Crystal & Symmetry & Method & Result & measured \\
\hline
ordered Mg$_{0.2}$Zn$_{0.8}$O & I4/m, #87 & PBEsol & elastic stiffness c33 258.1 GPa; elastic stiffness c44 95.29 GPa; Poisson's ratio (Hill) 0.312; isotropic aggregate V$_{P}$ 6.710 km s⁻¹; shear sound speed (polycrystalline) 3.508 km s⁻¹; elastic Debye temperature θ$_{D}$ 549.1 K & - \\
CaMgGe & P63/mmc & HISS & elastic stiffness c33 39.55 GPa; elastic stiffness c44 43.38 GPa; Poisson's ratio (Hill) 0.180; isotropic aggregate V$_{P}$ 5.279 km s⁻¹; shear sound speed (polycrystalline) 3.299 km s⁻¹; elastic Debye temperature θ$_{D}$ 377.5 K & - \\
ordered Ba$_{0.5}$Ca$_{0.5}$ZnSn & P$\bar{3}$m1, #164 & PBEsol & elastic stiffness c33 44.10 GPa; elastic stiffness c44 33.75 GPa; Drude plasma energy ħω_p averaged over directions 2.882 eV; in-plane Drude plasma frequency 3.063 eV; ρ × λ (directional average) 39.40 10⁻¹⁶ Ω m²; ρλ perpendicular to the c-axis 36.70 10⁻¹⁶ Ω m² & - \\
BaY$_{2}$O$_{2}$ & I4/mmm, #139 & BLYP & elastic stiffness c33 53.58 GPa; elastic stiffness c44 9.26 GPa; Poisson's ratio (Hill) 0.280 & - \\
ScLaRu$_{2}$Sn$_{2}$ & P4mm, #99 & PBEsol & elastic stiffness c33 96.09 GPa; elastic stiffness c44 6.50 GPa; Drude plasma energy ħω_p averaged over directions 2.703 eV; in-plane Drude plasma frequency 2.898 eV; c-axis unscreened plasma energy 2.262 eV; ρ × λ (directional average) 21.90 10⁻¹⁶ Ω m² & - \\
ordered K$_{2}$Se$_{0.5}$Te$_{0.5}$ & P4/mmm, #123 & PBEsol & elastic stiffness c33 27.51 GPa; elastic stiffness c44 7.15 GPa; Poisson's ratio (Hill) 0.289; isotropic aggregate V$_{P}$ 3.231 km s⁻¹; shear sound speed (polycrystalline) 1.761 km s⁻¹; elastic Debye temperature θ$_{D}$ 170.4 K & - \\
CsBiTe$_{2}$ & R3m, #160 & PBEsol & elastic stiffness c33 48.66 GPa; elastic stiffness c44 16.92 GPa; Poisson's ratio (Hill) 0.281; isotropic aggregate V$_{P}$ 2.698 km s⁻¹; shear sound speed (polycrystalline) 1.489 km s⁻¹; elastic Debye temperature θ$_{D}$ 144.7 K & - \\
KBiSTe & R3m, #160 & LDA & elastic stiffness c33 52.88 GPa; elastic stiffness c44 23.89 GPa; Poisson's ratio (Hill) 0.260; isotropic aggregate V$_{P}$ 3.384 km s⁻¹; shear sound speed (polycrystalline) 1.929 km s⁻¹; elastic Debye temperature θ$_{D}$ 205.2 K & - \\
Ba2AuAs & R-3m & PBEsol & elastic stiffness c33 26.96 GPa; elastic stiffness c44 22.69 GPa; Poisson's ratio (Hill) 0.291; isotropic aggregate V$_{P}$ 2.696 km s⁻¹; shear sound speed (polycrystalline) 1.463 km s⁻¹; elastic Debye temperature θ$_{D}$ 147.5 K & - \\
CdAl$_{2}$O$_{4}$ (cadmium aluminum oxide) & P$\bar{4}$2m, #111 & B3LYP & elastic stiffness c33 181.2 GPa; elastic stiffness c44 40.30 GPa; Poisson's ratio (Hill) 0.319 & - \\
NaLiCdSnTe4 & I-4 & PBEsol & elastic stiffness c33 23.32 GPa; elastic stiffness c44 9.98 GPa; highest Γ-point phonon frequency of the simulation cell 306.4 cm⁻¹; Poisson's ratio (Hill) 0.374; isotropic aggregate V$_{P}$ 2.634 km s⁻¹; shear sound speed (polycrystalline) 1.180 km s⁻¹ & - \\
LaZn$_{2}$Al$_{2}$ & P4/mmm, #123 & PBEsol & elastic stiffness c33 149.9 GPa; elastic stiffness c44 77.12 GPa; Drude plasma energy ħω_p averaged over directions 4.359 eV; in-plane Drude plasma frequency 4.602 eV; c-axis unscreened plasma energy 3.827 eV; ρ × λ (directional average) 18.98 10⁻¹⁶ Ω m² & - \\
Ta$_{2}$Zr$_{2}$MoP$_{5}$ & P$\bar{6}$m2, #187 & PBEsol & elastic stiffness c33 380.0 GPa; elastic stiffness c44 160.4 GPa; Poisson's ratio (Hill) 0.260; isotropic aggregate V$_{P}$ 6.266 km s⁻¹; shear sound speed (polycrystalline) 3.570 km s⁻¹; elastic Debye temperature θ$_{D}$ 466.7 K & - \\
Cu2Ni3Sn2 & R-3m & PBEsol & elastic stiffness c33 233.4 GPa; elastic stiffness c44 13.65 GPa; Poisson's ratio (Hill) 0.417; isotropic aggregate V$_{P}$ 4.224 km s⁻¹; shear sound speed (polycrystalline) 1.597 km s⁻¹; elastic Debye temperature θ$_{D}$ 225.8 K & - \\
MoGeO2 & R-3m & HSE06 & elastic stiffness c33 426.4 GPa; elastic stiffness c44 57.15 GPa; Poisson's ratio (Hill) 0.265; isotropic aggregate V$_{P}$ 6.288 km s⁻¹; shear sound speed (polycrystalline) 3.558 km s⁻¹; elastic Debye temperature θ$_{D}$ 520.4 K & - \\
AgLiHgSiTe4 & I-4 & Hartree-Fock+SOC & elastic stiffness c33 39.62 GPa; elastic stiffness c44 16.76 GPa; Poisson's ratio (Hill) 0.280; isotropic aggregate V$_{P}$ 3.078 km s⁻¹; shear sound speed (polycrystalline) 1.703 km s⁻¹; elastic Debye temperature θ$_{D}$ 173.9 K & - \\
ScAlO$_{3}$ (scandium orthoaluminate) & R32, #155 & PBEsol & elastic stiffness c33 320.7 GPa; elastic stiffness c44 103.1 GPa; Poisson's ratio (Hill) 0.285; isotropic aggregate V$_{P}$ 9.413 km s⁻¹; shear sound speed (polycrystalline) 5.159 km s⁻¹; elastic Debye temperature θ$_{D}$ 794.1 K & ScAlO3 (perovskite, Pnma): longitudinal speed of sound 10.08 km/s (isotropic aggregate), transverse speed of sound 5.72 km/s (isotropic aggregate) \\
SnPb$_{3}$CGe$_{3}$ & P3m1, #156 & HSE06 & elastic stiffness c33 122.5 GPa; elastic stiffness c44 25.65 GPa; Poisson's ratio (Hill) 0.270; isotropic aggregate V$_{P}$ 3.506 km s⁻¹; shear sound speed (polycrystalline) 1.968 km s⁻¹; elastic Debye temperature θ$_{D}$ 216.4 K & - \\
Mg2GeSe4 & I-42m & PBEsol & elastic stiffness c33 29.61 GPa; elastic stiffness c44 17.79 GPa; Poisson's ratio (Hill) 0.331; isotropic aggregate V$_{P}$ 3.294 km s⁻¹; shear sound speed (polycrystalline) 1.654 km s⁻¹; elastic Debye temperature θ$_{D}$ 184.0 K & - \\
Ba$_{3}$BSbO$_{3}$ & P6$_{3}$/mmc, #194 & PBEsol & elastic stiffness c33 64.89 GPa; elastic stiffness c44 25.16 GPa; Poisson's ratio (Hill) 0.258; isotropic aggregate V$_{P}$ 4.098 km s⁻¹; shear sound speed (polycrystalline) 2.340 km s⁻¹; elastic Debye temperature θ$_{D}$ 268.5 K & - \\
Rb$_{2}$Ca$_{2}$SbBi & P4mm, #99 & HSE06 & elastic stiffness c33 28.59 GPa; elastic stiffness c44 6.63 GPa; Poisson's ratio (Hill) 0.270; isotropic aggregate V$_{P}$ 2.860 km s⁻¹; shear sound speed (polycrystalline) 1.604 km s⁻¹; elastic Debye temperature θ$_{D}$ 152.6 K & - \\
HfGeO$_{4}$ (hafnium germanate) & I4$_{1}$/amd, #141 & PBEsol & elastic stiffness c33 457.2 GPa; elastic stiffness c44 90.34 GPa; highest Γ-point phonon frequency of the simulation cell 892.5 cm⁻¹; Poisson's ratio (Hill) 0.315; isotropic aggregate V$_{P}$ 6.646 km s⁻¹; shear sound speed (polycrystalline) 3.453 km s⁻¹ & - \\
LiCuAl2Se4 & I-42m & PBEsol & elastic stiffness c33 75.92 GPa; elastic stiffness c44 28.76 GPa; Poisson's ratio (Hill) 0.319; isotropic aggregate V$_{P}$ 4.554 km s⁻¹; shear sound speed (polycrystalline) 2.348 km s⁻¹; elastic Debye temperature θ$_{D}$ 280.2 K & - \\
CaIrGa$_{3}$ & I4mm, #107 & PBEsol & elastic stiffness c33 142.2 GPa; elastic stiffness c44 26.65 GPa; Drude plasma energy ħω_p averaged over directions 5.540 eV; in-plane Drude plasma frequency 5.777 eV; c-axis unscreened plasma energy 5.035 eV; ρ × λ (directional average) 11.34 10⁻¹⁶ Ω m² & - \\